| compound | space group | case | method | remark | result |
|---|---|---|---|---|---|
| Pb3O4(110) slab | Pbam, No. 55 | - | DFT-r2SCAN | - | surface formation energy 0.22 J/m² |
| Cu4Ni20W4CsTe4 | P4/mmm, No. 123 | - | r2SCAN+rVV10 | - | net magnetic moment μ 0.00 μB/atom |
| Pd3LaS4(211) slab | Pm-3n, No. 223 | - | DFT (LDA) | - | workfunction 5.02 eV |
| Al5Ni2Co3(11-20) slab | R-3m, No. 166 | - | PET-MAD, on structures that it relaxed and DFT didn't | on (11−20), nearest to Co | activation energy for dissociative chemisorption of N2(g) (ML potential energies and geometries) 1.74 eV; dissociation barrier of adsorbed N2 (MLIP, on MLIP-relaxed structures) 2.08 eV; N2 dissociation TS energy from a machine-learning potential on structures it optimized 1.74 eV; E_ads(dissociated N2, adjacent fragments, MLIP//MLIP) 0.33 eV |
| Ti2Ga2O7 | P21/c, No. 14 | - | DFT-HSE06 | - | computed E_gap 5.03 eV |
| Mg3In36CrN40 | Pm | - | DFT-r2SCAN | - | formation enthalpy -0.14 eV per atom |
| Cs2SiSb2 | Pccn, No. 56 | - | r2SCAN+rVV10 | - | computed E_gap 0.87 eV |
| Hf2InSc6As3S9 | P-3m1, No. 164 | - | DFT-r2SCAN | - | bulk modulus 29 GPa |
| GaCoPt2(112) slab | I4/mmm, No. 139 | - | DFT-r2SCAN | - | surface formation energy 1.52 J/m² |
| CoRh6Pd | Fm-3m | - | DFT-r2SCAN | - | V/N 13.7 A^3/atom |
| ordered In0.8Ga0.2Te | Cm, No. 8 | - | r2SCAN+rVV10 | - | computed E_gap 0.73 eV |
| Pd6Au3In | R-3m | (20-25) surface | DFT-r2SCAN | - | surface formation energy 1.21 J/m² |
| CrNb14B30 | P6/mmm, No. 191 | NSP calculation | DFT-r2SCAN | - | formation enthalpy -0.71 eV per atom |
| rhombohedral In2ZnS4 | R3m, No. 160 | - | r2SCAN+rVV10 | - | net magnetic moment μ 0.00 μB/atom |
| ordered Mg0.5Zn0.5Al2O4 | F-43m, No. 216 | - | DFT-r2SCAN | - | bulk modulus 206 GPa |
| MoCa3O6 | P21/c, No. 14 | - | DFT-HSE06 | - | computed min. direct gap 4.00 eV |